[DFT-HSE06] Rb3Pb3Bi [R3c]: calculated band gap = 1.24 eV
[r²SCAN+rVV10] Ac4S3F2 [R-3m]: net spin moment = 0.06 μ_B/atom
[r²SCAN+rVV10] Sb3AsS6 [P-1] (remark: the crystal is unstable): energy released on O2 uptake = 3.99 eV per molecule
[DFT-r2SCAN] K2NbCl6 [P4/mnc]: largest site-resolved magnetic moment = 0.63 μB, magnetisation μ0M = 0.05 T, energetic preference for ferromagnetism over the lowest-lying alternative ordering = 0.0 meV per magnetic atom
[r²SCAN+U] Al2VO4(PO4) [C2]: shear modulus = 24.1 GPa, elastic modulus = 36 GPa
[DFT-PBE] NiWN2 [P-6m2]: crystallographic density Dx = 10.00 g/cm3, crystal binding energy relative to isolated atoms = 6.02 eV atom⁻¹, N(EF) = 0.92 per eV per atom
[DFT-r2SCAN] Na2CoO3 [Cmcm]: volume = 14.2 Å³/atom
[DFT-r2SCAN] Na2Ti2Sb2O [I4/mmm]: crystallographic density Dx = 4.65 g/cm3, formation energy with respect to competing phases = -47 meV per atom, crystal binding energy relative to isolated atoms = 4.03 eV atom⁻¹, N(EF) = 0.14 per eV per atom
[DFT-r2SCAN] YMn2O4 [P21/m]: volume = 11.9 Å³/atom
[r²SCANh] MgSnN2 [Pmc21]: formation energy = -0.49 eV atom⁻¹
[DFT-r2SCAN] KPbVO4 [P-1]: crystallographic density Dx = 5.07 g/cm3, formation energy with respect to competing phases = 16 meV per atom, crystal binding energy relative to isolated atoms = 5.03 eV atom⁻¹
[r²SCAN+U] MnO [Cccm]: formation energy = -1.73 eV atom⁻¹; vs observed: MnO (cubic, Fm-3m): formation enthalpy -385.1 kJ/mol (298 K)